First-principles data

r2SCAN+rVV10 predicts that C10H18N2O7 (space group Pc, monoclinic) has a density of states effective mass for electrons of 10 m_0, a conduction band effective density of states N_c at 300 K of 8.1e+20 per cm³, an energy separation between the two lowest conduction bands of 0.00 eV, a hole effective mass of 7.7 m_0, a hole density-of-states effective mass of 12 m_0 and an effective DOS N_v (T = 300 K) of 1e+21 per cm³.
r²SCAN predicts that TaGaBa4O8 (space group Cmmm, orthorhombic) has a density of states effective mass for electrons of 0.81 m_0, a conduction band effective density of states N_c at 300 K of 1.8e+19 per cm³, an energy separation between the two lowest conduction bands of 0.36 eV, a hole effective mass of 2.3 m_0, a hole density-of-states effective mass of 7.1 m_0 and an effective DOS N_v (T = 300 K) of 4.7e+20 per cm³.